We ran PBEsol on monoclinic Au7Ag3Sn2 (P2/m) and found that its D(E) averaged from about 0.4 eV below to about 0.4 eV above EF is 0.362 states/eV per atom.